Simulation summary

Task: estimate the rVV10 result for Hf2SnS2Se4 (P3m1, #156).
Answer: incompressibility 36 GPa

Q: What does PET-OMat-S (machine-learned potential) give for LaPtCu4 (F-43m, #216)?
A: The incompressibility is 112 GPa.

Task: estimate the MACE-MPA-0 (machine-learned potential) result for Pb6HgTe7 (I4/mmm, #139).
Answer: incompressibility 38 GPa

Q: What does GGA-PBEsol give for TaNi2Cu (I-4m2)?
A: The incompressibility is 226 GPa.

Q: What does PET-OMat-S (machine-learned potential) give for ZrGeSiN4 (Imma, #74)?
A: The incompressibility is 201 GPa.

Task: estimate the GGA-PBEsol result for Ba4AsBr4Cl (Immm, #71).
Answer: incompressibility 23 GPa

Q: What does GGA-PBEsol give for MgZnSe2 (Pmc21)?
A: The incompressibility is 55 GPa.

Q: What does GGA-PBEsol give for Sr4SnS5 (R-3m, #166)?
A: The incompressibility is 55 GPa.

Q: What does GGA-PBEsol give for Mg2CdZnO4 (R3m)?
A: The incompressibility is 160 GPa.

Q: What does GGA-PBEsol give for PbWF6 (Fm-3m, #225)?
A: The incompressibility is 51 GPa.

Q: What does GGA-PBEsol give for MgSiPBi (I2_12_12_1, #24)?
A: The incompressibility is 50 GPa.

Task: estimate the r²SCAN result for Mo3Ni2 (C2/m).
Answer: incompressibility 259 GPa

Task: estimate the r²SCAN result for LaMg6In2 (P4/mmm).
Answer: incompressibility 45 GPa

Task: estimate the GGA-PBEsol result for TaW5Rh2 (P-4m2).
Answer: incompressibility 299 GPa

Q: What does GGA-PBEsol give for Mn4Pd3Pt (P4/mmm, #123) (remark: not the ground state)?
A: The incompressibility is 160 GPa.

Q: What does PET-MAD-S 1.6 (machine-learned potential) give for YZrAg2 (Amm2)?
A: The incompressibility is 81 GPa.

Task: estimate the GGA-PBEsol result for Y2AgHgGa4Al2 (C222, #21).
Answer: incompressibility 88 GPa

Q: What does LDA give for SnCdSeTe (P4mm, #99)?
A: The incompressibility is 58 GPa.

Task: estimate the HSE result for K2SnTaO6 (Fm-3m).
Answer: incompressibility 171 GPa

Task: estimate the MACE-MPA-0+D3(BJ) (machine-learned potential) result for Sr3SiO5 (P-43m, #215).
Answer: incompressibility 83 GPa

Task: estimate the PET-OMAD-S (machine-learned potential) result for CaAgBi (F-43m, #216).
Answer: incompressibility 47 GPa

Task: estimate the PET-OMAD-S (machine-learned potential) result for Ca2Cu2SiGe (P-6m2, #187).
Answer: incompressibility 61 GPa

Q: What does GGA-PBEsol give for HfTi5Mo2Ga4 (C2/m, #12)?
A: The incompressibility is 147 GPa.

Task: estimate the PET-OMat-S (machine-learned potential) result for NiPdIn4 (P4/mmm, #123).
Answer: incompressibility 73 GPa

Task: estimate the GGA-PBEsol result for K3Sc3Se2STe3 (Cm, #8).
Answer: incompressibility 39 GPa

Task: estimate the HSE result for BaLaZnNbO6 (P1, #1).
Answer: incompressibility 142 GPa

Task: estimate the PET-OMat-S+D3(BJ) (machine-learned potential) result for BiSb3S4Se2 (Cm, #8).
Answer: incompressibility 34 GPa

Task: estimate the PET-OMAD-S (machine-learned potential) result for Ti2SiGe (P2/m, #10).
Answer: incompressibility 126 GPa

Q: What does GGA-PBEsol give for LiRb2TeF (P4/mmm, #123)?
A: The incompressibility is 23 GPa.

Q: What does GGA-PBEsol give for BaSrAlTaO6 (F-43m, #216)?
A: The incompressibility is 180 GPa.

Task: estimate the MACE-MPA-0 (machine-learned potential) result for Rb4AuHCl2 (P2/m).
Answer: incompressibility 16 GPa

Q: What does MACE-MPA-0 (machine-learned potential) give for NaICl2 (P63/mmc)?
A: The incompressibility is 12 GPa.